Calculated properties

crystal; space group; system; theory; remark; result
bare rutile TiO2(110); -; ligand transfer O* + MoF6 → O-MoF5* + F*, which hands F to a top Ti atom (originally bonded to 5 O), 1.15 nm² cell; RPBE//r2SCAN+rVV10; "not checked against measurements; its electronic state is in doubt; sensitive to the slab's thickness"; E_ads before reaction (negative = bound) 0.34 eV
zinc-blende GaP; F-43m; interstitial Sb, in the lowest form on its migration path; HSE; "a rival form or path lies close; not checked against measurements"; "lowest principal value of the elastic dipole tensor for q = +1, EF = E_VBM (positive = expansive) 11.7 eV; intermediate principal component of the defect elastic dipole in charge state +1, Fermi energy at the valence-band maximum, positive for a defect that expands the host 18.3 eV; largest principal elastic dipole component, q = +1, Fermi level referenced to and set at the VBM (positive sign for lattice dilation) 29.7 eV"
amorphous SiO2 with 1.4 free OH per nm²; -; "etch step (*O)2Si(OH)2 + H2O(g) → (*O)Si(OH)3 + *OH (H2O breaking the Si-O back bond, with a neighbouring group of the surface as the proton's relay; once the site has reacted with 1 H2O), at the Si that starts bonded to O at 1.61, O at 1.62, O at 1.63 and O at 1.63 Å, whose 1.63 Å bond breaks, 1.45 nm² cell"; r2SCAN+rVV10; "one patch of a glass that a learned potential made; one site of one small amorphous model; the surface is metastable, as it has a lower form"; "zero-point energy correction to the barrier relative to the adsorbed reactant -0.10 eV; zero-point correction to the barrier measured from the separated reactants 0.02 eV; ΔZPE_ads (before reaction) 0.12 eV; ΔZPE of reaction, from isolated reactants to product 0.12 eV"
hexagonal tantalum disilicide; P6_222; freestanding 0.78-nm-thick (10-11)-oriented thin film, 20 atomic layers, both faces Si-terminated and cut 0.67 Å above the next Si layer, 300 K, current along [1-210]; PBEsol + non-self-consistent spin-orbit coupling on rescaled r2SCAN geometries; not checked against measurements; "ballistic conductance per unit width at E − EF = -0.2 eV 2.70 G₀/nm; ballistic conductance per unit width at E − EF = -0.1 eV 2.19 G₀/nm; ballistic conductance per unit width at E − EF = +0.1 eV 1.49 G₀/nm; ballistic conductance per unit width at E − EF = +0.2 eV 1.82 G₀/nm"
gas-phase dissociation NiF(iPr-amd) → NiF + iPr-amd; -; iPr-amd: N,N'-diisopropylacetamidinato; B2GP-PLYP-D3(BJ)//ωB97X-D3(BJ); not checked against measurements; bond cleavage energy at 0 K 3.68 eV
adsorbed I atom on CoSi2(110) with mixed Co–Si termination; -; -; r2SCAN+rVV10//rev-vdW-DF2; the same calculation in rev-vdW-DF2 missed its lab check; "adsorption energy (negative values indicate binding) -2.80 eV; E_form using HI gas and H2 gas as references -1.71 eV"
tetragonal zinc orthostannate; P4_122; lanthanum replacing tin (La_Sn), with the pure elements as reservoirs; rev-vdW-DF2 with HSE06 band edges; not checked against measurements; "defect formation energy at mid-gap -1.23 eV; ground-state defect charge for EF − EV = Eg/2 -1 e"
Nb2O5 (amorphous); -; reaction Nb-O + CH3OH → Nb-OCH3 + H-O of one molecule with one Nb-O bond, at one 2.05 Å bond picked as typical, with the attacked Nb bonded to 7 O, and the leaving O to 2 Nb at an angle of 110° to the bond; r2SCAN+rVV10; "a learned potential made the glass; other bonds change too"; ZPE correction to the energy of the unreacted molecule next to the bond (relative to the free gas and bare glass) 0.11 eV